Simulation summary

We ran DFT (PBE) on N substituting for O (site 4 of 4) in CdZn3O4 (space group R3m) (6.25% N) (remark: doubtful) and found that its net spin moment of the cell is 0.328 μB and its largest spin moment on one atom is 0.103 μB.

When W(Ta) in Ta2O5 (tantalum pentoxide) (space group Cmmm) (25% W) is calculated with DFT (PBEsol) (remark: doubtful), the net spin moment of the cell is 0.260 μB and the largest spin moment on one atom is 0.143 μB.

We ran optB88-vdW on I(Se) (site 1 of 3) in Rb2GeSe3 (space group C2/m) (5.56% I) (remark: doubtful) and found that its net spin moment of the cell is 1 μB.

When neutral Va(Ga) in GaAl3O6 (space group R3) (40-atom cell) is calculated with PBE+D4, the net spin moment of the cell is 3 μB and the largest spin moment on one atom is 0.552 μB.